- GaAlO3 in R3m: r2SCAN net magnetic moment 0.00 μB/atom
- AlSi2Y2 in Immm, #71: PBE net magnetic moment 0.00 μB/atom
- Cu2PbS8Sn3 in R-3m, #166: r2SCAN net magnetic moment 0.00 μB/atom
- KNaAl2O(BO3)2 in C2: r2SCAN net magnetic moment 0.00 μB/atom
- Bi2O12Sb2Ti3 in R3, #146: r2SCAN net magnetic moment 0.00 μB/atom
- TiTc2Si in Fm-3m: r2SCAN net magnetic moment 0.00 μB/atom
- Cl3SeZr in P2/c, #13: r²SCAN+D4 net magnetic moment 0.00 μB/atom
- cubic elpasolite Cs2F6KY: HSE06 net magnetic moment 0.00 μB/atom
- LiN4Zr3 in Pm-3m, #221: r2SCAN net magnetic moment 0.00 μB/atom
- INaSnTe in P4/nmm, #129: r²SCAN+rVV10 net magnetic moment 0.00 μB/atom
- ordered Cs0.25Rb0.25Li0.5Cl in P4mm, #99: r²SCAN+rVV10 net magnetic moment 0.00 μB/atom
- Ge3La5 in P6_3/mcm, #193: r²SCAN+rVV10 net magnetic moment 0.17 μB/atom
- K2Ca(SO4)2·H2O in P2_1/m, #11: r2SCAN net magnetic moment 0.00 μB/atom
- BiNaO6Te2 in R3, #146: r2SCAN net magnetic moment 0.00 μB/atom
- Al8Cu3Pb2Tl2 in I4/mmm, #139: r2SCAN net magnetic moment 0.00 μB/atom
- Na2NbO6Sb in P2_1/c, #14: r2SCAN net magnetic moment 0.00 μB/atom